Computed values

CrSI (space group P4_2/mmc)
functional: r²SCAN+rVV10
largest atomic moment: 2.84 μB
magnetisation: 0.48 T
lead of parallel spins over the best other order: 6 meV per magnetic atom

ordered K0.25Na0.75Cl (space group Pm-3m)
functional: HSE06 hybrid DFT
calculated band gap: 6.29 eV